Cl4CuGa (P-42c) was studied in r²SCAN+U+rVV10, where its net magnetization equals 0.00 Bohr magnetons per atom.

Within r²SCAN+rVV10, H4N4TcV(100) (Pmma) is found to have an E_surf of 0.23 J/m^2.

I2LaSe4Sr2Y2 (I4mm) was studied in r²SCAN+rVV10, for the best-conducting or the mean polarisation, where its first plasmon energy Ep (best-conducting or mean polarisation) equals 1.89 eV.

Within r2SCAN meta-GGA, RaIn4Te7 (Pc) (temperature: 300) is found to have a lattice thermal conductivity κL in the c direction at room temperature from the phonon BTE with the r2SCAN functional of 0.21 W/(m K).